{"compound": "HfTi2O6 (hafnium titanium oxide)", "space_group": "C2/m", "method": "r2SCAN+rVV10", "elastic shear modulus [GPa]": 77, "modulus of elasticity in tension [GPa]": 201}
{"compound": "Cu2CdGeSeS3", "space_group": "Cm", "method": "DD-r2SCANH with spin-orbit coupling", "calculated energy gap [eV]": 1.33}
{"compound": "Pd6Si (palladium silicide)", "space_group": "Cmcm", "method": "r2SCAN meta-GGA", "cell volume per atom [Å³/atom]": 14.8}
{"compound": "MgCoSi2", "space_group": "Cmcm", "system": "(130) surface, no spin", "method": "r2SCAN meta-GGA", "surface energy per unit area [J/m²]": 1.39}
{"compound": "Tl2BiSbTe4", "space_group": "P2/m", "system": "(001) surface", "method": "r2SCAN+rVV10", "ionization energy (IE) calculated with a semilocal XC functional [eV]": 3.79, "semi-local DFT electron affinity (EA) [eV]": 3.45}
{"compound": "PrSc15In16O48 (praseodymium scandium indium oxide)", "space_group": "R3", "method": "r2SCANh", "cell volume per atom [Å³/atom]": 12.2}
{"compound": "YNiSi3 (yttrium nickel silicide)", "space_group": "Cmmm", "method": "r2SCAN meta-GGA", "net magnetization [μB per atom]": 0.00}
{"compound": "Cu2HgSiSe3S", "space_group": "Cm", "method": "HSE06 hybrid DFT", "calculated energy gap [eV]": 1.14}
{"compound": "face-centered cubic elemental lithium", "experiment": "Li (phase not stated): shear modulus 4.2 GPa (83 K, low reliability), Young's modulus 11.5 GPa (83 K, low reliability)", "method": "r2SCAN meta-GGA", "elastic shear modulus [GPa]": 5, "modulus of elasticity in tension [GPa]": 13}
{"compound": "YMn15Ni16 intermetallic", "space_group": "Fm-3m", "system": "(110) surface", "method": "r2SCAN meta-GGA", "surface energy per unit area [J/m²]": 1.84}
{"compound": "MgCuZn intermetallic", "space_group": "Imma", "method": "r2SCAN meta-GGA", "cell volume per atom [Å³/atom]": 14.8}
{"compound": "CaCu4As3 (calcium copper arsenide)", "space_group": "P4/mmm", "method": "r2SCAN meta-GGA", "cell volume per atom [Å³/atom]": 16.7}
{"compound": "TmMoO4 (thulium molybdenum oxide)", "space_group": "P2/c", "system": "treated as non-magnetic", "method": "r2SCAN meta-GGA", "mass per unit volume [g/cm³]": 7.83, "total DOS at the Fermi energy [per eV per atom]": 0.437}
{"compound": "Cu6Al5 intermetallic", "space_group": "Cm", "method": "r2SCAN meta-GGA", "elastic shear modulus [GPa]": 63, "modulus of elasticity in tension [GPa]": 164}
{"compound": "SrAl4O7 (strontium dialuminate)", "space_group": "C2/c", "system": "(001) surface", "method": "r2SCAN meta-GGA", "surface energy per unit area [J/m²]": 1.47}
{"compound": "Ag4Ga intermetallic", "space_group": "I4/m", "system": "(121) surface", "method": "r2SCAN meta-GGA", "r²SCAN adsorption energy E_ads of molecularly adsorbed H2O [eV]": -0.27}